compound; case; theory; remark; result
α-cristobalite SiO₂(101) with single silanols (one OH per surface Si) at 4.9 per nm²; reaction O-H* + SbCl3 → O-SbCl2* + HCl (first ligand exchange), 1.63 nm² cell; ωB97M-V//r2SCAN+rVV10 with a CCSD(T) cluster correction; not checked against measurements; "adsorption energy of the reactant before it reacts (negative values mean binding) -0.67 eV; E_rxn (separated products vs. separated reactants) 0.09 eV; ΔE_rxn from the separated reactants to the adsorbed products, prior to desorption -0.23 eV; desorption energy E_des (gaseous product) 0.32 eV"
β-Si₃N₄(10-10) slab capped with 4.5 NH₂/nm² and 4.5 NH/nm²; etch step (*N)3SiF + H2O(g) → (*N)2SiF(OH) + *NH (H2O breaking the Si-N back bond), 1.32 nm² cell; r2SCAN+rVV10; not checked against measurements; "ΔE_ads prior to reaction (< 0 when bound) -0.67 eV; ΔE_rxn (separated reactants → product, best site found) -0.40 eV"
H-covered Si(111) surface, apart from the reacting sites; reaction Si3H8(g) → Si2H5* + SiH3* (dissociative adsorption) at two neighbouring top atoms (bare Si and bare Si), 1.15 nm² cell; HSE06-D3(BJ)//r2SCAN+rVV10; not checked against measurements; "adsorption energy of the reactant before it reacts (negative values mean binding) -0.64 eV; reaction energy with the separated reactants as the zero of energy, to the product -3.15 eV"
clean ZnO(10-10) surface (wurtzite, B4); reaction Ta(NMe2)5 → Ta(NMe2)4* + NMe2* (dissociative adsorption), 1.34 nm² cell; HSE06-D3(BJ)//r2SCAN+rVV10; not checked against measurements; "adsorption energy of the reactant before it reacts (negative values mean binding) -2.40 eV; reaction energy with the separated reactants as the zero of energy, to the product -3.01 eV"
bare α-Al₂O₃(1-102) slab; etch step CH3Cl(g) → CH3 (on 1 O) + Cl (on 1 Al) (CH3Cl breaking its C-Cl bond), 1.22 nm² cell; HSE06-D3(BJ)//r2SCAN+rVV10; not checked against measurements; "ΔE_ads prior to reaction (< 0 when bound) -0.82 eV; product energy minus the sum of the isolated reactant energies -1.23 eV"
clean InAs(110) surface; etch step CF3I(g) → CF3 (on 1 In) + I (on 1 As) (CF3I breaking its C-I bond), 1.57 nm² cell; RPBE//r2SCAN+rVV10; not checked against measurements; "ΔE_ads before reaction (negative if bound) 0.02 eV; reaction energy with the separated reactants as the zero of energy 0.11 eV"
bare TiN(100); reaction Zr(NMe2)4 → Zr(NMe2)3* + NMe2* (dissociative adsorption), 1.16 nm² cell; RPBE//r2SCAN+rVV10; "not checked against measurements; its electronic state is in doubt"; "adsorption energy of the reactant before it reacts (negative values mean binding) 0.56 eV; reaction energy with the separated reactants as the zero of energy, to the product 0.92 eV; reaction energy ΔE, separated reactants → product, at the most favorable site found 0.87 eV"
Ge(111) with a full layer of F, one on each top Ge atom; etch step (*Ge)3GeF + NH3(g) → (*Ge)3Ge(NH2) + HF(g) (NH3 replacing F), 1.25 nm² cell; r2SCAN+rVV10; not checked against measurements; "ΔE_ads before reaction (negative if bound) -0.85 eV; reaction energy at infinite separation of both reactants and products 0.23 eV; ΔE_rxn (separated reactants → adsorbed products, before desorption) -0.30 eV; desorption energy of the product molecule 0.53 eV"
bare anatase TiO2(001); "etch step *TiCl2 + HCl(g) → *TiCl2-Cl + H (on 1 O) (HCl splitting its H-Cl bond; once the site has reacted with 2 HCl), 1.28 nm² cell"; HSE06-D3(BJ)//r2SCAN+rVV10; "not checked against measurements; the reference surface relaxed to a lower form; the surface is metastable, as it has a lower form"; "ΔE_ads before reaction (negative if bound) -0.29 eV; reaction energy with the separated reactants as the zero of energy -0.84 eV"
hydroxylated rutile-SnO₂(110) carrying 4.7 terminal OH nm⁻² and 4.7 bridging OH nm⁻²; "reaction O-GaCl2* + H2O → O-GaCl(OH)* + HCl (co-reactant's ligand exchange; following O-H* + GaCl3 → O-GaCl2* + HCl; the grafted Ga is bonded to one O and one OH of the surface), 1.29 nm² cell"; HSE06-D3(BJ)//r2SCAN+rVV10; "not checked against measurements; sensitive to the slab's thickness"; "adsorption energy of the reactant before it reacts (negative values mean binding) -0.78 eV; E_rxn (separated products vs. separated reactants) 0.45 eV; reaction energy at the most stable site found, from separated reactants to separated products 0.33 eV; ΔE_rxn from the separated reactants to the adsorbed products, prior to desorption 0.20 eV; desorption energy E_des (gaseous product) 0.25 eV"
(100) crystal plane of beta-phase ZrF₄, as a surface; "ligand transfer F* + Al(CH3)3 → CH3* + AlF(CH3)2, which hands CH3 to a top Zr atom (originally bonded to 6 F; already with 1 CH3 in place of as many F), 1.54 nm² cell"; RPBE//r2SCAN+rVV10; not checked against measurements; "ΔE_ads before reaction (negative if bound) 0.12 eV; ΔE_rxn (separated reactants → adsorbed products, before desorption) 0.81 eV; E_rxn for the most stable form of the surface found, isolated reactants to isolated products 0.60 eV"
pristine MgO(100); "etch step *MgCl + HCl(g) → *MgCl-Cl + H (on 1 O) (HCl splitting its H-Cl bond; once the site has reacted with 1 HCl), 1.41 nm² cell"; r2SCAN+rVV10; not checked against measurements; ΔE_ads prior to reaction (< 0 when bound) -0.77 eV
otherwise H-passivated Ge(001)-2×1 surface; "reaction SiCl4(g) → SiCl3* + Cl* (dissociative adsorption; SiCl3 goes to the Ge atom and Cl to the Sn atom) at neighbouring atoms of two dimers in one row (bare Ge and bare Sn), 2.56 nm² cell"; rev-vdW-DF2//r2SCAN+rVV10; not checked against measurements; "adsorption energy of the reactant before it reacts (negative values mean binding) -0.40 eV; reaction energy with the separated reactants as the zero of energy, to the product -1.43 eV"
Si0.5Ge0.5(100)-(2×1), with one Cl on each dimer atom; etch step Cl2(g) → Cl (held as an anion, near the surface but with no covalent bond to it) + Cl (on a further Ge and a further Si), with the surface's Ge-Si parted (the first reaction of Cl2 near the Si-Ge back bond of (*Ge)2(*GeCl)SiCl), near the site: one Ge that starts bonded to Si at 2.38, Ge at 2.44, Ge at 2.44 and Ge at 2.45 Å, 1.22 nm² cell; rev-vdW-DF2//r2SCAN+rVV10; "not checked against measurements; one random arrangement of the alloy"; "ΔE_ads prior to reaction (< 0 when bound) -0.22 eV; product energy minus the sum of the isolated reactant energies -0.35 eV"
hydroxylated monoclinic HfO₂ (-111) with terminal and bridging OH densities of 2.3 and 2.3 nm⁻² respectively; reaction O-H* + SiH3Me → O-SiH2Me* + H2 (first ligand exchange), 1.31 nm² cell; r2SCAN+rVV10; not checked against measurements; "ΔE_ads of the pre-reaction complex (negative when bound) -0.64 eV; energy of reaction ΔE_r (reactants and products both separated) -1.07 eV; reaction energy from separated reactants to separated products at the most favorable site found -1.39 eV; energy of the adsorbed products relative to the separated reactants, prior to desorption -1.28 eV; desorption energy of the gaseous byproduct 0.22 eV"
a-InGaZnO₄, surface OH number density = 6.9 per nm²; etch step *Zn + *OH + HF(g) → *Zn-F + H2O(g) (HF turning OH into H2O, with its F going to Zn), 1.16 nm² cell; ωB97M-V//r2SCAN+rVV10; "not checked against measurements; one patch of a glass that a learned potential made; the surface is metastable, as it has a lower form"; "ΔE_ads before reaction (negative if bound) -0.83 eV; reaction energy at infinite separation of both reactants and products 0.26 eV; reaction energy from the separated reactants to the separated products, at the best site found -0.31 eV; ΔE_rxn (separated reactants → adsorbed products, before desorption) -1.23 eV"